First-principles data

Within PBEsol, SrCu<sub>2</sub>SiS<sub>3</sub>Se in P1 (-0.8% biaxial strain in the (001) plane) is found to have a volume of 20.3 Å³/atom.
Within r²SCAN, Ta<sub>3</sub>Nb<sub>3</sub>Ir<sub>2</sub> in R32 is found to have a volume of 17.0 Å³/atom.
Within HSE06, Pd<sub>5</sub>SiP in P4/mmm is found to have a volume of 14.4 Å³/atom.
Within MACE-MPA-0 (machine-learned potential), HfAu<sub>2</sub>Zn in P4/mmm is found to have a volume of 17.8 Å³/atom.
Within MACE-MPA-0 (machine-learned potential), ZnIn<sub>2</sub>SnO<sub>6</sub> in R3 (-2.4% uniaxial strain along [0001]) is found to have a volume of 12.3 Å³/atom.
La2RuPtSi6 (lanthanum ruthenium platinum silicide) in No. 38 was studied in HISS, where its volume equals 17.9 Å³/atom.
Within LDA, In<sub>3</sub>GaSbPAs<sub>2</sub> in Cm is found to have a volume of 26.9 Å³/atom.
Within PBEsol, CsHF in C2/m (+1.5% uniaxial strain along [100]) is found to have a volume of 23.0 Å³/atom.
Within PET-OMat-S (machine-learned potential), In<sub>5</sub>AlN<sub>6</sub> in P-4m2 is found to have a volume of 15.0 Å³/atom.
Within HSE06, InSnSb in P6<sub>3</sub>mc is found to have a volume of 29.8 Å³/atom.
Within r²SCAN, CsCl<sub>2</sub> in I4/mmm (-1.5% uniaxial strain along [100]) is found to have a volume of 39.2 Å³/atom.
Cd<sub>6</sub>ZrO<sub>8</sub> in Fm-3m was studied in r²SCAN, where its volume equals 13.8 Å³/atom.